At the r²SCAN level, Np₃K₅O₁₂ [P-62m] shows a ΔEf of -2.67 eV per atom. According to r²SCAN, Sr2GaSn [P21/m] has a ΔEf of -0.67 eV per atom. According to r2SCAN+rVV10, Au₂NaK₃As₂ [Pm] has a ΔEf of -0.57 eV per atom. At the r²SCAN level, Pt₂Ni₈Fe [C2/m] shows a ΔEf of -0.09 eV per atom. According to r²SCAN, CuPd₃Ca₂Sb₄ [P-4m2] has a ΔEf of -0.67 eV per atom. At the r²SCAN level, SrYRu2Si2 [P4mm] shows a ΔEf of -0.72 eV per atom. At the r²SCAN level, Ga₃O₃N [Pm] shows a ΔEf of -1.61 eV per atom. At the r2SCAN+U level, CoWP₂O₈ [P2₁/m] shows a ΔEf of -2.15 eV per atom. At the r2SCAN+rVV10 level, AuTlFr₂Cl₆ [Fm-3m] shows a ΔEf of -1.41 eV per atom. According to r2SCAN+rVV10, C₁₄H₁₀FNOS [P-1] has a ΔEf of -0.12 eV per atom. At the r²SCAN level, TaNiZn [P-62m] shows a ΔEf of -0.19 eV per atom. At the r2SCAN+rVV10 level, C₁₈H₁₆O₅ [P-1] shows a ΔEf of -0.21 eV per atom. According to r²SCAN, Sc6Ir7Al16 [Fm-3m] has a ΔEf of -0.95 eV per atom. According to r2SCAN+U, CaCrO3 [C2/c] has a ΔEf of -2.63 eV per atom. At the r²SCAN level, Am₂CeO₆ [P-3m1] shows a ΔEf of -3.29 eV per atom. According to r²SCAN, RhPtBa₂O₆ [C2/m] has a ΔEf of -1.75 eV per atom.